Computed values

At the DFT-LDA level, polar orthorhombic (Pca21) Hf$_{0.5}$Zr$_{0.5}$O$_{2}$ with Ce on 3.12% of the cation sites (all stresses relaxed to zero, one SQS model Zr$_{16}$Hf$_{15}$CeO$_{64}$, homogeneous (not domain-wall) switching with polar and spacer layers swapped) (remark: not checked against measurements) shows an energy difference between the reversed and initial states at fixed dopant positions of -0.5 meV per formula unit and a P$_{sp}$ (half the switching charge along c) of 55.2 μC/cm2.

According to r2SCAN meta-GGA, the polar o-phase of ZrO$_{2}$ (Pca2_1) with Ge substituting 3.12% of the cations and 1.56% of the O sites left vacant without charge compensation (all stresses relaxed to zero, one SQS model Zr$_{31}$GeO$_{63}$, homogeneous (not domain-wall) switching with polar and spacer layers swapped) (remark: not checked against measurements) has an energy difference between the reversed and initial states at fixed dopant positions of 17.1 meV per formula unit and a P$_{sp}$ (half the switching charge along c) of 46.3 μC/cm2.

At the r2SCAN+rVV10 level, polar orthorhombic HfO$_{2}$ (space group Pca2_1) with 3.12% of the cations replaced by Y and 3.12% by Ta (all stresses relaxed to zero, one SQS model Hf$_{30}$YTaO$_{64}$, homogeneous (not domain-wall) switching with polar and spacer layers swapped) (remark: not checked against measurements) shows an energy difference between the reversed and initial states at fixed dopant positions of 0.2 meV per formula unit and a P$_{sp}$ (half the switching charge along c) of 53.8 μC/cm2.

According to r2SCAN+rVV10, polar orthorhombic (Pca21) ZrO2 with Al on 3.12% of the cation sites and F on 1.56% of the anion sites (stress-free, one quasi-random Zr31AlO63F cell, uniform polarization reversal with the polar and spacer layers swapping roles) (remark: not checked against measurements) has an energy difference between the reversed and initial states at fixed dopant positions of 15.0 meV per formula unit and a P$_{sp}$ (half the switching charge along c) of 49.1 μC/cm2.

According to DFT-LDA, strontium-doped HfO$_{2}$ in the polar Pca2_1 phase, Sr on 3.12% of cation sites with compensating V_O on 1.56% of O sites ((111) thin film, in-plane biaxial strain +3%, one Hf$_{31}$SrO$_{63}$ quasirandom supercell, homogeneous ferroelectric switching along the polar/spacer layer-exchange path) (remark: not checked against measurements) has an energy difference between the reversed and initial states at fixed dopant positions of 8.8 meV per formula unit and a P$_{sp}$ (half the switching charge along c) of 44.9 μC/cm2.

According to DFT-LDA, Nb,N-codoped polar orthorhombic HfO$_{2}$ (Pca2₁) with Nb on 12.5% of cation sites and N on 6.25% of anion sites (all stresses relaxed to zero, one SQS model Hf$_{28}$Nb$_{4}$O$_{60}$N$_{4}$, homogeneous (not domain-wall) switching with polar and spacer layers swapped) (remark: not checked against measurements) has an energy difference between the reversed and initial states at fixed dopant positions of 43.5 meV per formula unit and a P$_{sp}$ (half the switching charge along c) of 59.0 μC/cm2.

According to DFT-LDA, polar orthorhombic ZrO$_{2}$ (space group Pca2_1) with 6.25% of the cations replaced by Al and 6.25% by Ta (all stresses relaxed to zero, one SQS model Zr$_{28}$Al$_{2}$Ta$_{2}$O$_{64}$, homogeneous (not domain-wall) switching with polar and spacer layers swapped) (remark: not checked against measurements) has an energy difference between the reversed and initial states at fixed dopant positions of 9.1 meV per formula unit and a P$_{sp}$ (half the switching charge along c) of 51.4 μC/cm2.

At the r2SCAN meta-GGA level, gallium-doped Hf$_{0.5}$Zr$_{0.5}$O$_{2}$ in the polar Pca2_1 phase, Ga on 6.25% of cation sites with compensating V_O on 1.56% of O sites ((001) thin film, in-plane biaxial strain 0%, one Hf$_{15}$Zr$_{15}$Ga$_{2}$O$_{63}$ quasirandom supercell, homogeneous ferroelectric switching along the polar/spacer layer-exchange path) (remark: not checked against measurements) shows an energy difference between the reversed and initial states at fixed dopant positions of 19.9 meV per formula unit and a P$_{sp}$ (half the switching charge along c) of 42.9 μC/cm2.

At the r2SCAN+rVV10 level, polar orthorhombic (Pca21) Hf$_{0.5}$Zr$_{0.5}$O$_{2}$ with Te on 12.5% of the cation sites (all stresses relaxed to zero, one SQS model Hf$_{14}$Zr$_{14}$Te$_{4}$O$_{64}$, homogeneous (not domain-wall) switching with polar and spacer layers swapped) (remark: not checked against measurements) shows an energy difference between the reversed and initial states at fixed dopant positions of 7.4 meV per formula unit and a P$_{sp}$ (half the switching charge along c) of 44.1 μC/cm2.

At the r2SCAN+rVV10 level, polar orthorhombic ZrO$_{2}$ (space group Pca2_1) with 12.5% of the cations replaced by Lu and 12.5% by Ta (all stresses relaxed to zero, one SQS model Zr$_{24}$Lu$_{4}$Ta$_{4}$O$_{64}$, homogeneous (not domain-wall) switching with polar and spacer layers swapped) (remark: not checked against measurements) shows an energy difference between the reversed and initial states at fixed dopant positions of -4.5 meV per formula unit and a P$_{sp}$ (half the switching charge along c) of 53.3 μC/cm2.

According to r2SCAN meta-GGA, polar orthorhombic Hf$_{0.5}$Zr$_{0.5}$O$_{2}$ (space group Pca2_1) with 3.12% of the cations replaced by Sc and 3.12% by Ta (all stresses relaxed to zero, one SQS model Hf$_{15}$Zr$_{15}$ScTaO$_{64}$, homogeneous (not domain-wall) switching with polar and spacer layers swapped) (remark: not checked against measurements) has an energy difference between the reversed and initial states at fixed dopant positions of -0.2 meV per formula unit and a P$_{sp}$ (half the switching charge along c) of 51.8 μC/cm2.

According to r2SCAN+rVV10, polar orthorhombic (Pca21) ZrO2 with Y on 3.12% of the cation sites and Nb on 3.12% of the cation sites (stress-free, one quasi-random Zr30YNbO64 cell, uniform polarization reversal with the polar and spacer layers swapping roles) (remark: not checked against measurements) has an energy difference between the reversed and initial states at fixed dopant positions of 0.2 meV per formula unit and a P$_{sp}$ (half the switching charge along c) of 53.3 μC/cm2.